First-principles data

compound & space group & system & theory & remark & result \\
\hline
(11$\bar{2}$0)-oriented Al$_{2}$ScYN$_{4}$ surface & R$\bar{3}$m, #166 & 4.7 Å film & GGA-PBEsol & - & E$_{vac}$ − E$_{VBM}$ 3.51 eV \\
GaMg$_{2}$Li & Fm$\bar{3}$m, #225 & Ag substituting for Li, 1 in 8 & r2SCAN+rVV10 & doubtful: it includes the strain energy of another functional's geometry & substitutional energy 0.29 eV \\
GaAl$_{2}$P$_{2}$As & P3m1, #156 & neutral Ga vacancy, 24-atom cell & GGA-PBE & - & mean outward displacement of first-shell atoms from the defect site -0.171 Å; max. displacement of host atoms 0.199 Å \\
Nb$_{4}$C$_{3}$Si MAX phase & - & Hf substituting for Nb (3-fold site), 12.5% Hf & GGA-PBEsol & doubtful & D(E) averaged from about 0.4 eV below to about 0.4 eV above E$_{F}$ 0.358 states/eV per atom \\